Task: estimate the rigid-ion Morse (force field) result for Ba4SrO5 (I4/m).
Answer: K0 60 GPa